Computed values

diamond (carbon), magnesium substitutional (Mg_C), q = +1, 2S = 3, no scattering by free electrons or holes by r²SCAN + T-matrix and Boltzmann transport (remark: this method missed its lab check on dopants that give free carriers; leaves out scattering by the defect's spin or reorientation) → lattice thermal conductivity at 300 K (1e17 defects/cm³) 2320 W/(m K), lattice thermal conductivity at 300 K (1e18 defects/cm³) 2190 W/(m K), lattice thermal conductivity at 300 K (1e19 defects/cm³) 1590 W/(m K), lattice thermal conductivity at 300 K (1e20 defects/cm³) 622 W/(m K)
3C-SiC (F-43m), Er on Si's site, charge -1, no free-carrier scattering by PBEsol (partly with r²SCAN force constants) + T-matrix and Boltzmann transport (remark: the same calculation in r2SCAN missed its lab check on dopants that give free carriers; the defect's scattering is probably a little low; rough, as it's largely extrapolated to long waves; from a small supercell, whose images affect the defect strongly) → lattice thermal conductivity at 300 K (1e21 defects/cm³) 42.8 W/(m K)
zinc-blende aluminum arsenide (F-43m, #216), V_Al, -3 charge state, excluding phonon scattering by free carriers by r²SCAN + T-matrix and Boltzmann transport (remark: this method missed its lab check on dopants that give free carriers; the defect's scattering is probably a little low; the change in the bonds probably reaches beyond the atoms calculated; a lower structure may have been missed; this charge state may not be the stable one) → lattice thermal conductivity at 300 K (1e17 defects/cm³) 99.8 W/(m K), lattice thermal conductivity at 300 K (1e18 defects/cm³) 94.3 W/(m K), lattice thermal conductivity at 300 K (1e19 defects/cm³) 68.4 W/(m K), lattice thermal conductivity at 300 K (1e20 defects/cm³) 29.8 W/(m K), lattice thermal conductivity at 300 K (1e21 defects/cm³) 10.3 W/(m K)
α-Al2O3 (R-3c), Ge on Al's site, charge -1, no free-carrier scattering, 1e20 defects/cm³, averaged over directions by r²SCAN + T-matrix and Boltzmann transport (remark: this method missed its lab check on dopants that give free carriers; the defect's scattering is probably a little low) → lattice thermal conductivity at 300 K (free paths limited by boundaries to 20 nm) 10.6 W/(m K), lattice thermal conductivity at 300 K (free paths limited by boundaries to 100 nm) 16.3 W/(m K), lattice thermal conductivity at 300 K (free paths limited by boundaries to 1000 nm) 23.4 W/(m K)
wurtzite aluminum nitride (P6_3mc, #186), carbon on the aluminum site (C_Al), direction-averaged, defect charge +1, carrier-phonon scattering not included by r²SCAN + T-matrix and Boltzmann transport (remark: this method missed its lab check on dopants that give free carriers; the defect's scattering is probably a little low) → lattice thermal conductivity at 300 K (1e17 defects/cm³) 344 W/(m K), lattice thermal conductivity at 300 K (1e18 defects/cm³) 343 W/(m K), lattice thermal conductivity at 300 K (1e19 defects/cm³) 327 W/(m K), lattice thermal conductivity at 300 K (1e20 defects/cm³) 245 W/(m K), lattice thermal conductivity at 300 K (1e21 defects/cm³) 123 W/(m K)
α-gallium(III) oxide (R-3c, #167), aluminum on the gallium site (Al_Ga), neutral charge state, isotropic average by PBEsol (partly with r²SCAN force constants) + T-matrix and Boltzmann transport (remark: the same calculation in r2SCAN missed its lab check) → lattice thermal conductivity at 300 K (1e17 defects/cm³) 15.3 W/(m K), lattice thermal conductivity at 300 K (1e18 defects/cm³) 15.2 W/(m K), lattice thermal conductivity at 300 K (1e19 defects/cm³) 15.2 W/(m K), lattice thermal conductivity at 300 K (1e20 defects/cm³) 14.8 W/(m K), lattice thermal conductivity at 300 K (1e21 defects/cm³) 12.6 W/(m K)
β-silicon nitride, carbon on the silicon site (C_Si), charge state -2, off-center C, free-carrier scattering neglected, defect concentration 1×10²⁰ cm⁻³, directionally averaged by HSE06 (partly with r²SCAN force constants) + T-matrix and Boltzmann transport (remark: the same calculation in r2SCAN missed its lab check on dopants that give free carriers; the defect's scattering is probably a little low; this method makes the pure crystal's conductivity far too high) → lattice thermal conductivity at 300 K (free paths limited by boundaries to 20 nm) 18.2 W/(m K), lattice thermal conductivity at 300 K (free paths limited by boundaries to 100 nm) 36.9 W/(m K), lattice thermal conductivity at 300 K (free paths limited by boundaries to 1000 nm) 71.7 W/(m K)
zinc-blende BP (F-43m), interstitial H, charge -1, no free-carrier scattering by r²SCAN + T-matrix and Boltzmann transport (remark: this method missed its lab check on dopants that give free carriers) → lattice thermal conductivity at 300 K (1e17 defects/cm³) 472 W/(m K), lattice thermal conductivity at 300 K (1e18 defects/cm³) 464 W/(m K), lattice thermal conductivity at 300 K (1e19 defects/cm³) 416 W/(m K), lattice thermal conductivity at 300 K (1e20 defects/cm³) 291 W/(m K), lattice thermal conductivity at 300 K (1e21 defects/cm³) 158 W/(m K)
rutile tin dioxide, niobium on the tin site (Nb_Sn), defects of charge +1 at 1×10²⁰ cm⁻³, no scattering by free electrons or holes, mean over crystal directions by r²SCAN + T-matrix and Boltzmann transport (remark: this method missed its lab check on dopants that give free carriers; the defect's scattering is probably a little low; the change in the bonds probably reaches beyond the atoms calculated) → lattice thermal conductivity at 300 K (free paths limited by boundaries to 20 nm) 11.0 W/(m K), lattice thermal conductivity at 300 K (free paths limited by boundaries to 100 nm) 20.7 W/(m K), lattice thermal conductivity at 300 K (free paths limited by boundaries to 1000 nm) 32.5 W/(m K)
bixbyite indium(III) oxide (Ia-3, #206), strontium on the indium site (Sr_In), -1 charge state on the S6 indium site, excluding phonon scattering by free carriers by HSE06 (partly with r²SCAN force constants) + T-matrix and Boltzmann transport (remark: the same calculation in r2SCAN missed its lab check on dopants that give free carriers; the defect's scattering is probably a little low) → lattice thermal conductivity at 300 K (1e17 defects/cm³) 12.8 W/(m K), lattice thermal conductivity at 300 K (1e18 defects/cm³) 12.7 W/(m K), lattice thermal conductivity at 300 K (1e19 defects/cm³) 12.6 W/(m K), lattice thermal conductivity at 300 K (1e20 defects/cm³) 11.8 W/(m K), lattice thermal conductivity at 300 K (1e21 defects/cm³) 8.97 W/(m K)
monoclinic zirconium dioxide, antimony on the zirconium site (Sb_Zr), defects of charge +1 at 1×10²⁰ cm⁻³, no scattering by free electrons or holes, mean over crystal directions by HSE06 (partly with r²SCAN force constants) + T-matrix and Boltzmann transport (remark: the same calculation in r2SCAN missed its lab check on dopants that give free carriers; the defect's scattering is probably a little low; the host's anharmonic force constants fit less well than usual) → lattice thermal conductivity at 300 K (with only the defect's force-constant change) 9.25 W/(m K)
zinc-blende gallium antimonide (F-43m, #216), phosphorus on the antimony site (P_Sb), uncharged defects, concentration 1×10^20 cm^-3 by HSE06 (partly with r²SCAN force constants) + T-matrix and Boltzmann transport (remark: the same calculation in r2SCAN missed its lab check) → lattice thermal conductivity at 300 K (free paths limited by boundaries to 20 nm) 4.05 W/(m K), lattice thermal conductivity at 300 K (free paths limited by boundaries to 100 nm) 8.78 W/(m K), lattice thermal conductivity at 300 K (free paths limited by boundaries to 1000 nm) 18.3 W/(m K)
boron nitride (F-43m, #216), magnesium interstitial (Mg_i), +2 charge state, 1 × 10²⁰ defects per cm³, excluding phonon scattering by free carriers by PBEsol (partly with r²SCAN force constants) + T-matrix and Boltzmann transport (remark: the same calculation in r2SCAN missed its lab check on dopants that give free carriers; the defect's scattering is probably a little low; from a small supercell, whose images affect the defect strongly) → lattice thermal conductivity at 300 K (with only the defect's force-constant change, as if it had no mass) 336 W/(m K)
wurtzite zinc oxide (P6_3mc, #186), yttrium on the zinc site (Y_Zn), +1 charge state, 1 × 10²⁰ defects per cm³, excluding phonon scattering by free carriers by r²SCAN + T-matrix and Boltzmann transport (remark: this method missed its lab check on dopants that give free carriers; the defect's scattering is probably a little low) → lattice thermal conductivity at 300 K (perpendicular to c) 31.1 W/(m K), lattice thermal conductivity at 300 K (along c) 30.1 W/(m K)
indium gallium zinc oxide (R3m, #160), arsenic on the zinc site (As_Zn), ordered approximant, +1 charged defect, excl. free-carrier scattering, directional avg. by HSE06 (partly with r²SCAN force constants) + T-matrix and Boltzmann transport (remark: the same calculation in r2SCAN missed its lab check on dopants that give free carriers; the defect's scattering is probably a little low; the real, disordered material conducts heat much less well) → lattice thermal conductivity at 300 K (1e17 defects/cm³) 25.4 W/(m K), lattice thermal conductivity at 300 K (1e18 defects/cm³) 25.1 W/(m K), lattice thermal conductivity at 300 K (1e19 defects/cm³) 23.2 W/(m K), lattice thermal conductivity at 300 K (1e20 defects/cm³) 16.6 W/(m K), lattice thermal conductivity at 300 K (1e21 defects/cm³) 8.31 W/(m K)
zinc-blende indium arsenide, chlorine on the arsenic site (Cl_As), +2 charge state, 1 × 10²⁰ defects per cm³, excluding phonon scattering by free carriers by HSE06 (partly with r²SCAN force constants) + T-matrix and Boltzmann transport (remark: the same calculation in r2SCAN missed its lab check on dopants that give free carriers) → lattice thermal conductivity at 300 K (with only the defect's mass change) 25.7 W/(m K)
wurtzite gallium nitride, copper on the gallium site (Cu_Ga), charge state -1, 1 unpaired electron, free-carrier scattering neglected, defect concentration 1×10²⁰ cm⁻³, directionally averaged by HSE06 (partly with r²SCAN force constants) + T-matrix and Boltzmann transport (remark: the same calculation in r2SCAN missed its lab check on dopants that give free carriers; leaves out scattering by the defect's spin or reorientation) → lattice thermal conductivity at 300 K (with only the defect's mass change) 235 W/(m K)
zinc-blende AlP (F-43m), Ge on P's site, charge -1, no free-carrier scattering by PBEsol (partly with r²SCAN force constants) + T-matrix and Boltzmann transport (remark: the same calculation in r2SCAN missed its lab check on dopants that give free carriers; the defect's scattering is probably a little low) → lattice thermal conductivity at 300 K (1e17 defects/cm³) 82.5 W/(m K), lattice thermal conductivity at 300 K (1e18 defects/cm³) 81.2 W/(m K), lattice thermal conductivity at 300 K (1e19 defects/cm³) 72.4 W/(m K), lattice thermal conductivity at 300 K (1e20 defects/cm³) 47.7 W/(m K), lattice thermal conductivity at 300 K (1e21 defects/cm³) 21.0 W/(m K)
periclase (magnesium oxide), phosphorus interstitial (P_i), +3 charge state, excluding phonon scattering by free carriers by HSE06 (partly with r²SCAN force constants) + T-matrix and Boltzmann transport (remark: the same calculation in r2SCAN missed its lab check on dopants that give free carriers; the defect's scattering is probably a little low) → lattice thermal conductivity at 300 K (1e17 defects/cm³) 54.8 W/(m K), lattice thermal conductivity at 300 K (1e18 defects/cm³) 54.3 W/(m K), lattice thermal conductivity at 300 K (1e19 defects/cm³) 49.7 W/(m K), lattice thermal conductivity at 300 K (1e20 defects/cm³) 30.7 W/(m K), lattice thermal conductivity at 300 K (1e21 defects/cm³) 11.7 W/(m K)
monoclinic HfO2 (P21/c), P on Hf's site, charge +1, P relaxed off the site, no free-carrier scattering, 1e20 defects/cm³, axes a < b < c by r²SCAN + T-matrix and Boltzmann transport (remark: this method missed its lab check on dopants that give free carriers; the defect's scattering is probably a little low; the host's anharmonic force constants fit less well than usual) → lattice thermal conductivity at 300 K (along a) 8.88 W/(m K), lattice thermal conductivity at 300 K (along b) 9.61 W/(m K), lattice thermal conductivity at 300 K (perpendicular to a and b) 7.83 W/(m K)
zinc-blende gallium phosphide, titanium on the gallium site (Ti_Ga), +1 charge state, 1 × 10²⁰ defects per cm³, excluding phonon scattering by free carriers by HSE06 (partly with r²SCAN force constants) + T-matrix and Boltzmann transport (remark: the same calculation in r2SCAN missed its lab check on dopants that give free carriers; from a small supercell, whose images affect the defect strongly) → lattice thermal conductivity at 300 K (with only the defect's mass change) 100 W/(m K)
zinc-blende GaAs (F-43m), O on As's site, neutral, 1 unpaired electron, O relaxed off the site by PBEsol (partly with r²SCAN force constants) + T-matrix and Boltzmann transport (remark: the same calculation in r2SCAN missed its lab check; leaves out scattering by the defect's spin or reorientation; rough, as it relaxed to another structure than r2SCAN's; that move may be an artifact of one k-point) → lattice thermal conductivity at 300 K (1e17 defects/cm³) 35.9 W/(m K), lattice thermal conductivity at 300 K (1e18 defects/cm³) 35.7 W/(m K), lattice thermal conductivity at 300 K (1e19 defects/cm³) 33.7 W/(m K), lattice thermal conductivity at 300 K (1e20 defects/cm³) 23.7 W/(m K), lattice thermal conductivity at 300 K (1e21 defects/cm³) 9.92 W/(m K)
wurtzite BeO (P63mc), Ge on Be's site, charge +2, no free-carrier scattering, 1e20 defects/cm³, averaged over directions by HSE06 (partly with r²SCAN force constants) + T-matrix and Boltzmann transport (remark: the same calculation in r2SCAN missed its lab check on dopants that give free carriers) → lattice thermal conductivity at 300 K (with only the defect's mass change) 198 W/(m K)
diamond cubic silicon, erbium substitutional (Er_Si), 1E20 defects/cm3 of charge -1, Er relaxes away from the ideal site, phonon scattering by carriers not included by r²SCAN + T-matrix and Boltzmann transport (remark: this method missed its lab check on dopants that give free carriers; rough, as an atom is too loosely held to be harmonic) → lattice thermal conductivity at 300 K (with only the defect's mass change) 63.4 W/(m K), lattice thermal conductivity at 300 K (with only the defect's force-constant change) 52.5 W/(m K)
cubic BAs (F-43m), interstitial Na, charge +1, no free-carrier scattering, 1e20 defects/cm³ by PBEsol (partly with r²SCAN force constants) + T-matrix and Boltzmann transport (remark: the same calculation in r2SCAN missed its lab check on dopants that give free carriers) → lattice thermal conductivity at 300 K (free paths limited by boundaries to 20 nm) 17.2 W/(m K), lattice thermal conductivity at 300 K (free paths limited by boundaries to 100 nm) 44.0 W/(m K), lattice thermal conductivity at 300 K (free paths limited by boundaries to 1000 nm) 94.3 W/(m K)
zinc-blende indium phosphide (F-43m, #216), hydrogen on the phosphorus site (H_P), 1E20 defects/cm3 of charge +2, H relaxes away from the ideal site, phonon scattering by carriers not included by PBEsol (partly with r²SCAN force constants) + T-matrix and Boltzmann transport (remark: the same calculation in r2SCAN missed its lab check on dopants that give free carriers; the defect's scattering is probably a little low) → lattice thermal conductivity at 300 K (free paths limited by boundaries to 20 nm) 2.97 W/(m K), lattice thermal conductivity at 300 K (free paths limited by boundaries to 100 nm) 4.97 W/(m K), lattice thermal conductivity at 300 K (free paths limited by boundaries to 1000 nm) 7.42 W/(m K)
rutile germania, indium on the germanium site (In_Ge), defects of charge -1 at 1×10²⁰ cm⁻³, no scattering by free electrons or holes, mean over crystal directions by PBEsol (partly with r²SCAN force constants) + T-matrix and Boltzmann transport (remark: the same calculation in r2SCAN missed its lab check on dopants that give free carriers; the defect's scattering is probably a little low) → lattice thermal conductivity at 300 K (with only the defect's force-constant change) 38.2 W/(m K)